compound & symmetry & functional & remark & ΔH$_{f}$ [eV atom⁻¹] \\
\hline
CdZn2O3 & P63mc & r²SCAN & - & -1.44 \\
trigonal HfSnSe$_{2}$Te$_{2}$ & P-3m1, trigonal & rVV10 & - & -0.62 \\
Ta4Se3S5 & P3m1 & mBEEF & doubtful: it includes the strain energy of another functional's geometry & -0.89 \\
orthorhombic Nb$_{3}$Mo$_{5}$ & Amm2, orthorhombic & r²SCAN & - & -0.09 \\
monoclinic BiIn$_{2}$SbTe$_{6}$ & Cm, monoclinic & r²SCAN+D3(BJ)+SOC & doubtful: it includes the strain energy of another functional's geometry & -0.27 \\
rhombohedral Ba$_{2}$AuSi & R3m, rhombohedral & LDA & - & -0.52 \\
rhombohedral LuScO$_{2}$ & R-3m, rhombohedral & PBEsol & - & -2.96 \\
trigonal Co$_{2}$SiGe$_{2}$ & P-3m1, trigonal & BLYP & - & 0.03 \\
orthorhombic BaAl$_{2}$Te$_{4}$ & Cccm, orthorhombic & MS0 & doubtful: it includes the strain energy of another functional's geometry & -1.02 \\
tetragonal CsAgC$_{2}$ & P4$_{2}$/mmc, tetragonal & r²SCAN & - & 0.26 \\
BaCaCuGa & R3m & SOGGA11 & - & -0.34 \\
cubic MnSi$_{4}$ & Im-3m, cubic & PBEsol & - & 0.00 \\